r2SCAN+rVV10 predicts that Tl3Pr2PmS6 (C2/m, monoclinic) has an E(VB) − E(VB−1) of 1.07 eV.